monoclinic Y4CSeS2 in P2/m by HSE06 hybrid DFT -> average DOS within approximately ±0.2 eV of the Fermi level 0.235 states/eV per atom
FeGa3 in P42/mnm by r2SCAN meta-GGA -> softest optical mode frequency at q = 0 (negative if unstable) 67.27 cm⁻¹
W2IrPt in I4/mmm by DFT (PBEsol) -> elastic modulus C13 225.4 GPa, elastic modulus C33 584.7 GPa, elastic modulus C44 233.7 GPa, ħω_p (directional average) 6.536 eV, ħω_p,ab 7.040 eV, ħω_p,c 5.386 eV
orthorhombic Rb2Pt3Te4 in Fmmm by DFT (PBEsol) -> volume 31.0 Å³ per atom
Pb2Sb2O7 in C2/m by DFT-LDA -> enthalpy of formation -1.50 eV per atom
tetragonal TiCu3Ga4 in P4/mmm by DFT (PBEsol) (remark: without LO-TO splitting) -> ω_max(Γ) 261 cm⁻¹
cubic TiPtCu4 in F-43m, [110], [001] shear strain component = +3% by PET-OMat-S (machine-learned potential) (remark: without LO-TO splitting) -> ω_max(Γ) 377 cm⁻¹
tetragonal Hf2Zr2CN3 in P4mm by PET-OMat-S (machine-learned potential) -> enthalpy of formation -1.62 eV per atom
rhombohedral CsRbK2ZnSb2 in R3m by r2SCAN+D4 -> computed energy band gap 1.10 eV
trigonal In3AlN3Sb in P3m1 by DFT (PBEsol) -> K0 96 GPa
Zr2MoPd in P4/mmm by BEEF-vdW -> volume 18.9 Å³ per atom
orthorhombic ordered Ge0.5Si0.5O2 in Cmmm, biaxially strained by -0.8% in the (010) plane by HSE06+BSE -> refractive index n at 589 nm with electron-hole interaction 1.921
cubic NbPtCu4 in F-43m, biaxially strained by +0.8% in the (110) plane by DFT (PBEsol) -> volume 12.8 Å³ per atom
rhombohedral V2CSn in R-3m by HSE06 hybrid DFT -> volume 13.6 Å³ per atom
orthorhombic ordered Cd0.75Hg0.25S in Amm2 by DFT (PBEsol) -> softest optical mode frequency at q = 0 (negative if unstable) 27.62 cm⁻¹, directionally averaged lattice thermal conductivity κL at 300 K 3.207 W/m·K, lattice thermal conductivity (κxx + κyy + κzz)/3 at 300 K with one isotope per element 3.275 W/m·K
monoclinic ordered Ta5Mo0.5W0.5 in C2/m by EAM (force field) -> volume 17.6 Å³ per atom